DFT results

DFT (PBEsol) gives TaMoN2 (space group C2/m) (-2.4% uniaxial strain along [010]) a density of states N(E) averaged over approximately E_F ± 0.4 eV of 0.380 states/eV per atom.
GFN1-xTB (tight binding) gives AgCu5Cl6 (space group P3m1) (-1.5% uniaxial strain along [11-20]) a calculated minimum vertical band gap of 1.426 eV.